Simulation summary

crystal	space group	theory	remark	heat of formation [eV per atom]	experimental value
Zr₂HfN₃	P-6m2	GGA-PBEsol	-	-1.93	-
Mn₂PBr	P-6m2	MACE-MPA-0 (machine-learned potential)	doubtful: it includes the strain energy of another functional's geometry	0.09	-
InAu₂Zr₂	P4/mbm	PET-OMat-S (machine-learned potential)	-	-0.51	-
Ga₆Mn₂Zr₃	Pmmn	GGA-PBE	-	-0.46	-
ordered Nb₀.₄Ta₀.₆	I4/mmm	r²SCAN	-	0.00	-
MgSrS₂	R-3m	GGA-PBEsol	-	-1.77	-
Mn₇Er₄Si₆	Im-3m	GGA-PBE	-	-0.43	-
paraelectric NbLiO₃	-	r²SCAN	doubtful: it includes the strain energy of another functional's geometry	-2.68	NbLiO3 (R3c): formation enthalpy -1338 kJ/mol
NbTaO₅	Pmc2₁	GGA-PBEsol	-	-2.75	-
AlAgTe₂	Pm	PET-MAD-S 1.6 (machine-learned potential)	-	-0.07	-
WBa₃S₆	Fm-3m	GGA-PBE	-	-1.26	-
MoPtTe4	P-6m2	LDA	-	-0.16	-
PbZn₂Hg	F-43m	LDA	-	0.26	-
VW₂Si₆	Fmmm	GGA-PBE	-	-0.37	-
WNb	R-3m	SevenNet-l3i5 (machine-learned potential)	-	0.08	-
VIr₃O₈	Cmmm	revTPSS	doubtful: it includes the strain energy of another functional's geometry	-1.09	-
EuGeN2	P3m1	GGA-PBEsol	-	-0.45	-
SnNaClBr₂	P4/mmm	GGA-PBE	-	-1.07	-
Sn₃Ni₈Mn₅	R-3m	GGA-PBE	-	-0.12	-
Ru4HfZrSi4	P4/mmm	SCAN	-	-0.82	-
Al₃NiRhIr	P3m1	r²SCAN	doubtful: it includes the strain energy of another functional's geometry	-0.94	-
ilmenite-type TiZnO₃	-	LDA	doubtful: it includes the strain energy of another functional's geometry	-2.71	formation enthalpy -309.1 kcal/mol (298 K)
In₂B₂N₃P	Pmm2	rSCAN	doubtful: it includes the strain energy of another functional's geometry	0.13	-
Mn₃BN₃	P4/mmm	r²SCAN	doubtful	-0.42	-
CoTe	P63/mmc	r²SCAN	-	0.06	formation enthalpy -37.6 kJ/mol (NiAs type, 298 K)
TaBiTe₂Se₂	P3m1	r²SCAN	doubtful: it includes the strain energy of another functional's geometry	-0.26	-
HfSiC₂	P3m1	MACE-MPA-0 (machine-learned potential)	-	0.29	-
AgLi6BiO6	R-3m	GGA-PBE	-	-1.49	-
InBP₂	P-4m2	SevenNet-0 (machine-learned potential)	-	-0.03	-
SnCoF₆	Fm-3m	r²SCAN	-	-2.46	-
Lu2Co17B3	R-3m	GGA-PBE	-	-0.09	-
Ge5Si3C2	Cm	GGA-PBE	-	0.34	-